{"compound": "amorphous Al2O3 surface at a coverage of 7.2 OH per nm²", "system": "I atom (in a molecule with no bond to the surface; accepting 2 H bonds from O) of intact adsorbed SiH2I2, surface coverage 0.90 nm⁻²", "method": "r2SCAN ΔSCF on r2SCAN+rVV10 geometries", "remark": "its lab check passed, but had no case like this; one small patch, and a learned potential made the glass; the surface is metastable, as it has a lower form; partly dissociated, with a bond stretched by over 18%; a bond of the surface opens", "core-level I 3d5/2 binding energy (from the vacuum level of the adsorbate-free surface, calibrated to one measured line) [eV]": 623.67}